r2SCANh+SOC gives Zn4Mg2Se3S2Te (P1) a Mg2Zn4S5Te–Mg2Zn4Se5Te mixing energy (P3 endmembers as reference) of 6.264 meV atom⁻¹.